DFT results

| formula | symmetry | method | remark | result |
|---|---|---|---|---|
| Al<sub>5</sub>IrMg | P4/mmm | r²SCAN | metallic, and in good metals electrons carry most of the heat | bulk/shear modulus ratio 2.41; longitudinal wave velocity 5.67 km s⁻¹; transverse sound velocity 2.93 km s⁻¹; average sound velocity 3.28 km s⁻¹; Debye temp. 380 K; κ<sub>ph</sub>,min 0.97 W/(m·K) |
| Ni5InAl4 | P4/mmm | r²SCAN | - | 3p-projected electron count per Al site in the occupied bands 2.4; Al 3p-band center vs. E<sub>F</sub> (occupied states) -4.52 eV |
| NbBaSbO<sub>6</sub> | P-31c | HSE | - | theoretical energy band gap 4.21 eV |
| ZrMnTlF<sub>7</sub> | Cmcm | HSE | - | highest Mn on-site moment magnitude within atom-centered spheres 4.31 μ_B |
| BaUO3 | Imma | HSE | - | theoretical energy band gap 2.69 eV |
| In<sub>2</sub>IrNiMg<sub>4</sub> | P-6m2 | r²SCAN | - | N(E<sub>F</sub>) 0.53 per eV per atom |
| SnRh<sub>4</sub>Si<sub>3</sub> | Pm | r²SCAN | - | N(E<sub>F</sub>) including spin-orbit coupling 0.45 per eV per atom |
| Ag<sub>2</sub>GeTe<sub>3</sub> | Imm2 | r²SCAN+rVV10 | - | mean Ag Bader volume 24.9 Å^3; mean Ge Bader volume 21.8 Å^3; mean Te Bader volume 37.7 Å^3 |